Calculated properties

[DFT-HSE06] RuNiBaO6 in C2: calculated least direct gap = 1.32 eV
[r2SCAN+rVV10] Sn2HgMgP4 in I-4: mean Bader basin volume (Mg) = 6.8 Å³, mean Bader basin volume (Hg) = 26.3 Å³, mean Bader basin volume (Sn) = 22.2 Å³, mean Bader basin volume (P) = 30.5 Å³
[DFT-r2SCAN] Au6ZnAl2 in Fmmm: mean Bader basin volume (Au) = 20.8 Å³, mean Bader basin volume (Zn) = 10.9 Å³, mean Bader basin volume (Al) = 6.0 Å³
[DFT-r2SCAN] CuPt3Pd2 in C2/c: states at Fermi level with spin-orbit coupling = 1.23 per eV per atom
[DFT-r2SCAN] Zn3IrCa4 in Pmm2: unscreened plasma energy of free electrons = 3.53 eV, least unscreened plasma energy over polarisations = 2.36 eV, lowest plasmon = 10.49 eV, plasmonic quality −ε1/ε2 at 633 nm = 0.52, sunlight absorbed by an opaque piece = 36 %, daylight through a 10 nm film = 38 %
[DFT-r2SCAN] ZnRu5Nb2B2 in P4/mbm: interband ε2 (0.5 eV) = 40, interband ε2 (0.75 eV) = 19, interband ε2 (1 eV) = 21, interband ε2 (1.25 eV) = 27, interband ε2 (1.5 eV) = 27, interband ε2 (2 eV) = 28
[DFT-r2SCAN] Ti2Pt3Zn in C2/m: resistivity times mean free path along worst axis = 41.8 ×10⁻¹⁶ Ω m²
[DFT-r2SCAN] GaIr2YSi in P4/nmm: field gradient Vzz (Y) = 4.56 ×10²¹ V/m², field gradient's asymmetry (Y) = 0.00, field gradient Vzz (Ga) = -3.28 ×10²¹ V/m², field gradient's asymmetry (Ga) = 0.00, quadrupole coupling size (Ga) = 13.6 MHz, highest NQR line (Ga) = 6.78 MHz
[DFT-r2SCAN] CaIn7 in Fm-3m: volume = 26 Å³/atom
[r2SCAN+U+rVV10] CrBa2RbCl8 in P-1: largest spin moment within a sphere = 2.73 μB
[DFT-r2SCAN] GaAuLa4 in P21/m: plasma frequency = 2.19 eV, rms Fermi velocity = 2.41 ×10⁵ m/s, resistivity times mean free path = 26.6 ×10⁻¹⁶ Ω m², lowest plasma frequency = 1.84 eV, highest plasma frequency = 2.38 eV, resistivity times mean free path along best axis = 22.7 ×10⁻¹⁶ Ω m²
[DFT-r2SCAN] Be2CeNaH8 in R-3: mean Bader charge (Na) = 0.88 e, mean Bader charge (Ce) = 1.93 e, mean Bader charge (Be) = 1.61 e, mean Bader charge (H) = -0.76 e
[DFT-HSE06] ZrMn3Ba4O12 in R-3m: sizes of the largest moments within atomic spheres (Mn) = 2.60 μB
[DFT-r2SCAN] Ta9Co2S6 in P-62m: energy of formation = -0.8 eV/atom
[DFT-r2SCAN] SnAlCa in P63/mmc, Sn-119 Mossbauer data: isomer shift against CaSnO3 or SnO2 (Sn) = 1.80 mm/s, quadrupole splitting (Sn) = 0.53 mm/s, field gradient Vzz (Sn) = -6.39 ×10²¹ V/m², field gradient's asymmetry (Sn) = 0.00
[DFT-r2SCAN] Pd7CaGe2 in I4/mmm: quadrupole coupling size (Ge) = 2.53 MHz, highest NQR line (Ge) = 0.422 MHz